Crystal; Case; Theory; Remark; ΔE_B(Zn 1s, initial state) with respect to the pristine-film Zn average [eV]; Zn 1s BE shift (initial state only, same atom, defective minus pristine) [eV]
amorphous InGaZnO4; "Zn atom (bonded to 5 O; 3.82 Å from the defect) at interstitial H (charge -1; as H on metal; nearest metals In at 1.9 Å, In at 1.9 Å, Ga at 2.8 Å, Ga at 2.8 Å and Zn at 3.2 Å)"; r²SCAN; "not checked against measurements; a learned potential made the glass; usually not the lowest form at this charge; includes a lasting rearrangement of the glass; without the cell's charged background, about 0.2 eV higher per unit of positive charge; with the core hole its sign may differ"; -0.54; -0.30
amorphous In-Ga-Zn oxide (In:Ga:Zn = 5:1:6); "Zn atom (bonded to 4 O; 3.53 Å from the defect) at an O vacancy holding two H (charge +2; as one H on metal and a hydroxyl; the missing O was bonded to 2 In and 1 Ga; nearest metals Ga at 1.7 Å, In at 2.1 Å, Zn at 3.2 Å, In at 3.3 Å and Zn at 3.4 Å)"; r²SCAN; "not checked against measurements; a learned potential made the glass; without the cell's charged background, about 0.2 eV higher per unit of positive charge; with the core hole its sign may differ"; 0.30; 0.10
amorphous InGaZnO_x (In/Ga/Zn molar ratio 1/3/6); "Zn atom (bonded to 4 O; 3.90 Å from the defect) at an O vacancy (charge +2; the missing O was bonded to 1 Ga and 3 Zn; nearest metals Ga at 2.1 Å, Zn at 2.4 Å, Zn at 2.4 Å, Zn at 2.6 Å and Zn at 2.9 Å)"; r²SCAN; "not checked against measurements; a learned potential made the glass; includes a lasting rearrangement of the glass; without the cell's charged background, about 0.2 eV higher per unit of positive charge; with the core hole its sign may differ"; -0.03; -0.19
amorphous InGaZnO_x (In/Ga/Zn molar ratio 1/1/2); "Zn atom (bonded to 4 O; 3.57 Å from the defect) at interstitial H (charge -1; as H on metal; nearest metals Zn at 1.5 Å, In at 2.0 Å, In at 3.3 Å, Zn at 3.6 Å and In at 3.7 Å)"; r²SCAN; "not checked against measurements; a learned potential made the glass; usually not the lowest form at this charge; includes a lasting rearrangement of the glass; without the cell's charged background, about 0.2 eV higher per unit of positive charge; with the core hole its sign may differ"; 0.20; 0.01
a-In-Zn-O (cation ratio In:Zn = 1:2); "Zn atom (bonded to 4 O; 3.88 Å from the defect) at an O vacancy (charge +2; the missing O was bonded to 3 In and 2 Zn; nearest metals Zn at 2.2 Å, In at 2.4 Å, In at 2.4 Å, Zn at 2.4 Å and In at 2.6 Å)"; r²SCAN; "not checked against measurements; a learned potential made the glass; without the cell's charged background, about 0.2 eV higher per unit of positive charge; with the core hole its sign may differ"; 0.59; 0.07
amorphous InGaZnO_x (In/Ga/Zn molar ratio 4/2/3); "Zn atom (bonded to 4 O; 2.30 Å from the defect) at interstitial H (charge +1; as a hydroxyl; nearest metals Zn at 2.3 Å, Zn at 2.4 Å, In at 2.7 Å, In at 2.8 Å and Ga at 2.9 Å)"; r²SCAN; "not checked against measurements; a learned potential made the glass; the structure isn't a minimum in HSE06; includes a lasting rearrangement of the glass; without the cell's charged background, about 0.2 eV higher per unit of positive charge; with the core hole its sign may differ"; 0.12; -0.23